Simulation summary

Task: estimate the RPBE result for Pd₂Nb [#71] (remark: not checked against measurements).
Answer: squared Drude plasma energy (along a) 43.4 eV², squared Drude plasma energy (along b) 32.8 eV² and squared Drude plasma energy (along c) 17.8 eV²

Q: What does DFT-r2SCAN give for BeTa₂ [#140] (remark: not checked against measurements)?
A: The squared Drude plasma energy (along a) is 16.3 eV² and the squared Drude plasma energy (along c) is 23.9 eV².

Q: What does DFT-PBEsol give for B19 CdAu (remark: not checked against measurements)?
A: The squared Drude plasma energy (along a) is 83.0 eV², the squared Drude plasma energy (along b) is 78.4 eV² and the squared Drude plasma energy (along c) is 71.7 eV².

Q: What does DFT-r2SCAN give for BiPd [#194] (remark: not checked against measurements)?
A: The squared Drude plasma energy (along a) is 52.7 eV² and the squared Drude plasma energy (along c) is 43.2 eV².

Task: estimate the r2SCAN + spin-orbit coupling result for tetragonal zirconium trialuminide (D0_23 structure) (remark: not checked against measurements).
Answer: squared Drude plasma energy (along a) 23.5 eV² and squared Drude plasma energy (along c) 12.5 eV²

Task: estimate the DFT-r2SCAN result for half-Heusler PdMgSb (remark: not checked against measurements).
Answer: squared Drude plasma energy 39.5 eV²

Q: What does DFT-PBEsol give for Cu₂YSi₂ [#139] (remark: not checked against measurements)?
A: The squared Drude plasma energy (along a) is 25.5 eV² and the squared Drude plasma energy (along c) is 26.8 eV².

Task: estimate the r2SCAN + spin-orbit coupling result for dizirconium silicide (Zr₂Si) [#140] (remark: not checked against measurements).
Answer: squared Drude plasma energy (along a) 7.78 eV² and squared Drude plasma energy (along c) 22.0 eV²

Task: estimate the DFT-r2SCAN result for CaCu2Si2 [I4/mmm] (remark: not checked against measurements).
Answer: squared Drude plasma energy (along a) 30.9 eV² and squared Drude plasma energy (along c) 43.2 eV²

Task: estimate the RPBE result for Heusler AlZrCu₂ [#225] (remark: not checked against measurements).
Answer: squared Drude plasma energy 26.7 eV²

Q: What does DFT-PBEsol give for C11b moly disilicide (remark: not checked against measurements)?
A: The squared Drude plasma energy (along a) is 4.95 eV² and the squared Drude plasma energy (along c) is 7.73 eV².

Q: What does DFT-PBEsol give for L12 InMg₃ [#221] (remark: not checked against measurements)?
A: The squared Drude plasma energy is 63.8 eV².

Q: What does DFT-PBEsol give for NiSi2 [Fm-3m] (remark: not checked against measurements)?
A: The squared Drude plasma energy is 30.6 eV².

Task: estimate the r2SCAN + spin-orbit coupling result for PdAl2 [Fm-3m] (remark: not checked against measurements).
Answer: squared Drude plasma energy 71.7 eV²

Q: What does r2SCAN + spin-orbit coupling give for In₃Mg [#221] (remark: not checked against measurements)?
A: The squared Drude plasma energy is 75.0 eV².

Task: estimate the DFT-r2SCAN result for fcc metallic silver (remark: not checked against measurements).
Answer: squared Drude plasma energy 87.0 eV²

Task: estimate the RPBE result for hexagonal magnesium diboride (remark: not checked against measurements).
Answer: squared Drude plasma energy (along a) 49.9 eV² and squared Drude plasma energy (along c) 43.4 eV²

Q: What does DFT-PBEsol give for γ-BeCu (remark: not checked against measurements)?
A: The squared Drude plasma energy is 90.4 eV².

Task: estimate the DFT-r2SCAN result for D022 vanadium trialuminide [#139] (TiAl3 prototype, Pearson symbol tI8) (remark: not checked against measurements).
Answer: squared Drude plasma energy (along a) 1.03 eV² and squared Drude plasma energy (along c) 1.65 eV²

Q: What does DFT-r2SCAN give for Co₂ZrSi₂ [#139] (remark: not checked against measurements)?
A: The squared Drude plasma energy (along a) is 14.0 eV² and the squared Drude plasma energy (along c) is 31.1 eV².

Task: estimate the DFT-PBEsol result for Pd5AgP [P4/mmm] (remark: not checked against measurements).
Answer: squared Drude plasma energy (along a) 27.0 eV² and squared Drude plasma energy (along c) 21.7 eV²

Q: What does RPBE give for InCu₄Mg [#216] (remark: not checked against measurements)?
A: The squared Drude plasma energy is 45.8 eV².

Q: What does RPBE give for hexagonal close-packed osmium (remark: not checked against measurements)?
A: The squared Drude plasma energy (along a) is 60.2 eV² and the squared Drude plasma energy (along c) is 83.8 eV².

Task: estimate the DFT-PBEsol result for YAu2Si2 [I4/mmm] (remark: not checked against measurements).
Answer: squared Drude plasma energy (along a) 25.1 eV² and squared Drude plasma energy (along c) 25.5 eV²